Computed values

a Ge vacancy (V_Ge) near the interface of a coherent Si0.75Ge0.25 film on Si(001) (0.7 Å inside the Si0.75Ge0.25 layer from interface no. 1, 4-fold Si coordination) was studied in HSE06 hybrid DFT (remark: one site in one model; the defect moves or rebonds away from this site; a nearby site is lower; a lower state of another sort isn't counted; this method missed its lab check), where its 0/-1 CTL relative to the Si0.75Ge0.25 VBM equals 0.16 eV, its energy from the 0/-1 defect transition level up to the Si0.75Ge0.25 CBM equals 0.75 eV, its thermodynamic charge-state transition energy (0/-1) from the top of the silicon valence band equals 0.42 eV and its trap depth below the Si conduction band, 0/-1 transition equals 0.71 eV.
A Si dangling bond (backed by two Si and one Ge, a model of the Pb1 centre) near the interface of Si0.75Ge0.25(001)/SiO2 interface with Si0.75Ge0.25 pseudomorphically strained to Si (1.0 angstroms inside the Si0.75Ge0.25 from interface 1) was studied in TASK (remark: one site in one model; one charge is only metastable; the same calculation in HSE06 failed its lab check on Si and SiC), where its +1/0 CTL relative to the Si0.75Ge0.25 VBM equals -0.42 eV.
Within HISS, a Si dangling bond (backed by two Ge and one Si) with Al in place of the Si near the interface of HfO2/SiO2 on Si0.75Ge0.25(001) strained to Si (0.6 Å into Si0.75Ge0.25 from interface 4, bottom Si0.75Ge0.25 (001) face / SiO2) (remark: one site in one model; one charge is only metastable; the same calculation in HSE06 missed its lab check) is found to have a 0/-1 CTL relative to the Si0.75Ge0.25 VBM of 1.36 eV.